Crystal; Space group; Theory; Result
Ag2Ga5; C2/m; r2SCAN; "per-atom electron population of the occupied Ag(4d) states 9.7; normalized first moment of the occupied Ag 4d projected density of states about EF -5.50 eV; per-atom electron population of the occupied Ga(4s) states 1.2; normalized first moment of the occupied Ga 4s projected density of states about EF -5.95 eV; per-atom electron population of the occupied Ga(4p) states 2.0; normalized first moment of the occupied Ga 4p projected density of states about EF -4.17 eV"
NaAgBiCl6 (sodium silver bismuth chloride); C2/c, no. 15; r2SCAN+rVV10; "per-atom electron population of the occupied Ag(4d) states 9.5; VBM-referenced center of mass of the occupied Ag 4d partial DOS -2.96 eV; per-atom electron population of the occupied Bi(6s) states 2.0; VBM-referenced center of mass of the occupied Bi 6s partial DOS -8.90 eV; per-atom electron population of the occupied Bi(6p) states 1.8; per-atom electron population of the occupied Cl(3p) states 5.5"
intermetallic MnPt3Zn; C2/c, no. 15; r2SCAN; "per-atom electron population of the occupied Mn(3d) states 5.5; normalized first moment of the occupied Mn 3d projected density of states about EF -3.12 eV; per-atom electron population of the occupied Pt(5d) states 9.1; normalized first moment of the occupied Pt 5d projected density of states about EF -3.35 eV; per-atom electron population of the occupied Zn(3d) states 10; normalized first moment of the occupied Zn 3d projected density of states about EF -7.36 eV"
AgOCN; P21/m, no. 11; r2SCAN+rVV10; "per-atom electron population of the occupied N(2p) states 4.0; VBM-referenced center of mass of the occupied N 2p partial DOS -4.22 eV"